Within HSE06, CdSe2Te2Zn3 [No. 160] is found to have a computed widest gap near the Fermi level of 1.463 eV and a computed gap between filled and empty levels of 1.463 eV. As2MgPd7Te2 [No. 139] was studied in PBEsol, where its density of states within about 0.4 eV of the Fermi level equals 0.405 states/eV per atom.